Within r2SCAN, FeZr₂(211) surface (I4/mcm, no. 140) (Fe termination above Zr) is found to have a moment within spheres of topmost atoms (Fe) of 2.75 μB. EuC₂(001) surface (I4/mmm, no. 139) (C termination above Eu) was studied in r2SCAN, where its moment within spheres of topmost atoms (Eu) equals 6.62 μB.